First-principles data

BaNiN [Pnma] was studied in GGA-PBEsol, where its bulk elastic modulus equals 63 GPa. K4Ag6BaF24 [P1] was studied in r²SCAN, where its ΔE_f equals -1.94 eV atom⁻¹. Within r²SCAN, tetragonal cobalt titanium nitride CoTiN (110) [P4/nmm] is found to have a surface formation energy of 1.84 J m-2. tetragonal lithium rhodium boride Li4Rh2B [I4/mmm] was studied in r²SCAN, where its density equals 3.55 g/cm3, its energy relative to competing phases equals 82 meV per atom, its E_coh equals 3.56 eV atom⁻¹ and its total density of states (TDOS) at E_F equals 0.37 per eV per atom.